polar Pca2₁ phase of ZrO$_2$ with 3.12 cat.% La and F on 1.56% of anion sites, stress-free, single Zr$_{31}$LaO$_{63}$F special quasirandom structure, lowest-barrier path found without constraints for polarization reversal in 32 formula units by r2SCAN (remark: not checked against measurements; its saddle is one of uniform reversal) → switching barrier E$_b$ 36.5 meV per formula unit